We ran r2SCAN+rVV10 on Li-Al co-doped h-BN-like ZnO (25% Li, 25% Al of cation sites), constrained to be planar (σ = 0, single SQS configuration, Zn24Li12Al12O48) and found that its effective coordination of O atoms is 4.1 and its mean interatomic distance from O to its bonded neighbors is 1.943 Å. We ran r2SCAN+rVV10 on Al-doped m-Hf0.25Zr0.75O2 (P21/c), 12.5 cat% Al, with 3.12% compensating O vacancies (σ = 0, single SQS configuration, Zr21Hf7Al4O62) and found that its effective coordination of O atoms is 3.3 and its mean interatomic distance from O to its bonded neighbors is 2.094 Å.